DFT results

| formula | symmetry | system | theory | remark | ω$_{max}$(Γ) [1/cm] |
|---|---|---|---|---|---|
| FePdP | P4/nmm | - | GGA-PBEsol | without LO-TO splitting | 438 |
| Cs$_{2}$PbF$_{6}$ | P-3m1 | at 1.5 GPa | r²SCAN | without LO-TO splitting | 509 |